DFT results

1. BN (boron nitride) [F-43m, cubic], H(i) defect, defect charge -1, concentration 1e20 cm⁻³, carrier-phonon scattering not included: HSE06 (partly with r2SCAN force constants) + T-matrix and Boltzmann transport (remark: the same calculation in r2SCAN missed its lab check on dopants that give free carriers; the defect's scattering is probably a little low) lattice thermal conductivity reduction at 300 K 48 %, added lattice thermal resistivity Δ(1/κ_L) at 300 K 1.0 m K/kW
2. L12 Cu3Au, Fuchs–Sondheimer p = 0, no grain-boundary scattering, averaged over orientations: r2SCAN with spin–orbit coupling + a Boltzmann size-effect model (remark: not checked against measurements; its bulk resistivity comes from a calculation that missed its lab check) ρ_film (5 nm, 295 K) 12.1 μΩ-cm, ρ_film (10 nm, 295 K) 8.13 μΩ-cm, ρ_film (20 nm, 295 K) 5.91 μΩ-cm, ρ_film (50 nm, 295 K) 4.45 μΩ-cm
3. La/F co-substituted polar orthorhombic HfO2, La at 12.5% of the cation sublattice and F at 6.25% of the anion sublattice, unstressed, one Hf28La4O60F4 SQS, uniform polarization inversion, polar → tetragonal → reversed polar: HSE06 on r2SCAN+rVV10 geometries (remark: not checked against measurements; the tetragonal structure is distorted) transition-state energy for polarization switching, relative to the initial polar state 63.8 meV per formula unit
4. Ru (ruthenium) [P6_3/mmc, hexagonal], hydrostatic pressure fixed at 4 GPa: DFT (PBEsol) a 2.681 Å, cell parameter along the c axis 4.232 Å
5. H-covered Si(001)-2×1 doped with a single Sb atom at the first atom's dimer-partner site, reaction H* + H* → H2(g) (recombinative desorption) at neighbouring atoms of two dimers in one row (Si-H and Si-H), Sb left uncapped by H, simulation cell 2.36 nm² in area: transition-state theory on rev-vdW-DF2//r2SCAN+rVV10 (remark: r2SCAN+rVV10 missed its lab check on barriers) log10[k(400 °C)/s⁻¹] -1.3, log10[k(600 °C)/s⁻¹] 2.2, log10[k(800 °C)/s⁻¹] 4.5, log10[k(1000 °C)/s⁻¹] 6.0
6. OH-terminated m-ZrO2(-111) (4.5 bridging OH nm⁻²), O atom (in C2H3O2; bonded to C; accepting 2 H bonds from O) of reacted acetic acid (split into C2H3O2 (on Zr) and H (on O)), surface coverage 0.75 nm⁻²: r2SCAN ΔSCF on r2SCAN+rVV10 geometries (remark: its lab check passed, but had no case like this; other products may be lower) O 1s core-level binding energy (CLBE, from the surface's pre-adsorption vacuum level, aligned to one measured peak) 536.46 eV, O 1s binding energy shift relative to the substrate peak 1.80 eV, initial-state component of the O 1s binding energy shift with respect to the substrate line 0.55 eV, O 1s final-state shift vs. the substrate line 1.25 eV
7. polar orthorhombic (Pca21) Hf0.5Zr0.5O2 with Gd on 3.12% of the cation sites and F on 1.56% of the anion sites, stress-free, one quasi-random Zr16Hf15GdO63F cell, uniform polarization reversal through the tetragonal structure: DFT (LDA) (remark: not checked against measurements) transition-state energy for polarization switching, relative to the initial polar state 54.0 meV per formula unit, energy difference between the reversed and initial states at fixed dopant positions 3.9 meV per formula unit, spontaneous polarisation along c, taken as half the switched charge 54.6 μC cm⁻²
8. TiI4 + (CH3)3CNH2 → Ti((CH3)3CNH)I3 + HI (protonolysis, gas phase): transition-state theory with Eckart tunneling on PBE0-D3(BJ)//ωB97X-D3(BJ) (remark: the same calculation in ωB97M-V missed its lab check on rates) common logarithm of the high-pressure limiting rate coefficient in cm³ molecule⁻¹ s⁻¹ at 100 °C -19.5, common logarithm of the high-pressure limiting rate coefficient in cm³ molecule⁻¹ s⁻¹ at 200 °C -18.6, common logarithm of the high-pressure limiting rate coefficient in cm³ molecule⁻¹ s⁻¹ at 300 °C -17.9, common logarithm of the high-pressure limiting rate coefficient in cm³ molecule⁻¹ s⁻¹ at 400 °C -17.4
9. hydroxylated (101) surface of α-cristobalite SiO2, 4.9 OH nm⁻², all single silanols, reaction O-Si(nPr)Cl2* + H2O + H2O → O-Si(nPr)Cl(OH)* + HCl + H2O (co-reactant's ligand exchange; following O-H* + Si(nPr)Cl3 → O-Si(nPr)Cl2* + HCl; the grafted Si is bonded to one O of the surface), surface cell area 1.63 nm²: transition-state theory on r2SCAN+rVV10 (remark: this method missed its lab check on barriers; a higher saddle may lie on the way; a lower path may exist) lg(k/s⁻¹), adsorbed state → TS, at 100 °C 1.2, lg(k/s⁻¹), adsorbed state → TS, at 200 °C 3.9, lg(k/s⁻¹), adsorbed state → TS, at 300 °C 5.6, lg(k/s⁻¹), adsorbed state → TS, at 400 °C 6.8
10. bixbyite indium oxide [Ia-3, cubic], cobalt hopping between interstitial positions, path: the lowest for long-range travel, charge +2: DFT (r2SCAN) (remark: a rival form or path lies close; the supercell may bias an open shell's anisotropy; not checked against measurements) lowest principal value of the elastic dipole difference, saddle point minus orientation-averaged ground state (positive = expansive) -0.5 eV, ΔP_2 (ΔP_1 ≤ ΔP_2 ≤ ΔP_3), principal values of the saddle-point elastic dipole minus the orientation-averaged ground-state dipole, positive = expansive 8.8 eV, largest principal value of the saddle-point elastic dipole tensor relative to the orientationally averaged ground-state dipole tensor (positive for lattice expansion) 10.6 eV
11. substitutional Ge at a lattice site 3.4 Å below the ferromagnetic Ni(100) surface: rev-vdW-DF2 vertical position of Ge above the clean surface's outermost atoms -3.43 Å, distance of Ge from the ideal lattice position 0.02 Å, shortest Ge–Ni distance 2.48 Å, atoms-in-molecules (AIM) charge of germanium 0.26 e, change in the slab's magnetic moment -2.6 μB, greatest distance moved by a host atom 0.05 Å
12. wurtzite-type ZnO with calcium substituted on 25% of the cation sites, single-domain (0001) epitaxial film, -1% biaxial strain, alloy modeled by one Zn36Ca12O48 SQS: DFT (PBEsol) (remark: not checked against measurements) e33 1.48 C m⁻², e31 -0.65 C m⁻², e15 -0.47 C m⁻², effective thin-film piezoelectric coefficient e31,f -1.63 C m⁻²